Computed values

near-interface V_Ga at HfO$_2$/GaN(0001), 3.5-Å depth in GaN relative to interface 1, (0001) (Ga-polar) GaN face adjoining HfO$_2$, bonded to 4 N atoms; hybrid DFT (HSE06) (remark: one site in one model; the defect moves or rebonds away from this site; includes a wider rearrangement of the stack; this method missed its lab check); E$_t$ − E$_v$ (+3/+2), GaN 1.32 eV; (+3/+2) charge transition level below the CBM of GaN 1.89 eV; E$_t$ − E$_v$ (+3/+2), a-HfO$_2$ 2.41 eV; depth of the (+3/+2) defect level below the conduction band edge of amorphous HfO$_2$ 3.14 eV; E$_t$ − E$_v$ (+2/-2), GaN 1.67 eV; (+2/-2) charge transition level below the CBM of GaN 1.54 eV
Al vacancy near the interface of pseudomorphic Al$_{0.25}$Ga$_{0.75}$N on GaN(0001), Al$_{0.25}$Ga$_{0.75}$N side of interface 2, which is the N-polar (000$\bar{1}$) face of GaN, 1.0 Å in, 4 N nearest neighbours; DFT (r2SCAN) (remark: one site in one model; one charge is only metastable; the defect moves or rebonds away from this site; a broken-symmetry spin state; the same calculation in HSE06 missed its lab check); E$_t$ − E$_v$ (+2/+1), GaN -0.05 eV
near-interface N vacancy complexed with 2 H atoms at Al$_2$O$_3$/GaN(0001), 4.1 Å inside GaN from interface 1, Al$_2$O$_3$/GaN on the (0001) Ga face; hybrid DFT (HSE06) (remark: one site in one model; a metastable level; this method missed its lab check); E$_t$ − E$_v$ (+3/+2), GaN 1.82 eV; E$_t$ − E$_v$ (+2/+1), GaN 0.00 eV; E$_t$ − E$_v$ (0/-1), GaN 3.04 eV
V_N–Cl complex near the SiO$_2$/GaN(1$\bar{1}$00) interface, located in GaN, interface 1 at a distance of 0.5 Å; DFT (r2SCAN) (remark: one site in one model; includes a wider rearrangement of the stack; its depth differs with its charge; the same calculation in HSE06 missed its lab check); E$_t$ − E$_v$ (+2/0), GaN 1.76 eV
Al vacancy near the interface of pseudomorphic Al$_{0.5}$Ga$_{0.5}$N on GaN(0001), 1.6 Å from interface 1 toward the Al$_{0.5}$Ga$_{0.5}$N interior, Ga-face ((0001)) GaN abutting Al$_{0.5}$Ga$_{0.5}$N, 4 N neighbour shell; DFT (r2SCAN) (remark: one site in one model; the defect moves or rebonds away from this site; the same calculation in HSE06 missed its lab check); E$_t$ − E$_v$ (+3/0), GaN 0.11 eV
S on N's site with added H near the interface of Si3N4 on the polar faces of GaN, 3.9 Å into the GaN from interface 1, the Ga face, (0001), of GaN against Si3N4; DFT (r2SCAN) (remark: one site in one model; a metastable level in HSE06; the same calculation in HSE06 missed its lab check); E$_t$ − E$_v$ (+1/0), GaN 1.53 eV
H interstitial defect near the Al$_2$SiO$_5$–GaN(0001) interface, 3.3 Å into amorphous Al$_2$SiO$_5$ from interface 2, N face (000$\bar{1}$) of GaN against Al$_2$SiO$_5$, bonded to 1 O at charge +1 and to 2 Al at charge -1; DFT (r2SCAN) (remark: one site in one model; includes a wider rearrangement of the stack; not converged with the cell's size; the same calculation in HSE06 missed its lab check); E$_t$ − E$_v$ (+1/-1), GaN 2.30 eV